Computed values

compound; space group; system; theory; remark; result
Na2YCuI5Br; P1; -; PBEsol; -; Debye temperature derived from elastic moduli 110.3 K
LiNbO3-type zinc metagermanate; -; +5.4% [1-100]/[11-20] shear strain; r2SCAN; -; "average nearest-neighbor distance ⟨d_NN⟩ 1.883 Å; minimum distance from Ge to its nearest neighbors 1.846 Å; distance from Ge to its farthest first-shell neighbor 1.998 Å"
ScNb2Zn6; P6/mmm; -; PBEsol; doubtful: differences from other cells or methods may come from unequal k-meshes, smearings or other settings; room-temperature resistivity 64 uOhm cm
In2Te; R-3m; pressurized to 2 GPa; r2SCAN+SOC; -; electronic density of states near the Fermi level (within about 0.2 eV) 0.332 states/eV per atom
LaPdGaSn; R3m; -; optB88-vdW; -; volume 24 Å³/atom
La3ScS; Pm-3m; -; M06-SX; -; volume 35 Å³/atom
K2CdSnS4; I-4; -; PBEsol; -; "average electronic part of the relative permittivity 4.696; static refractive index n(0) averaged over directions 2.167; signed birefringence (n_ε − n_ω) -0.091"
Hf3Fe2Ni; P4/mmm; under uniaxial strain of +3% in the [100] direction; MACE-MPA-0 (machine-learned potential); -; lowest ω_opt(Γ) (< 0 if imaginary) 53.75 cm^-1